Calculated properties

HISS predicts that C on Si's site near the interface of nitrided SiO2 on the polar faces of 4H-SiC (6.4 Å into the 4H-SiC from interface 2, the C face, (000-1), of 4H-SiC against nitrided SiO2, at a site bonded to 4 C) (remark: one site in one model; shallow levels aren't counted) has a stable charge state q for all Fermi levels in the 4H-SiC gap of 0.00 e.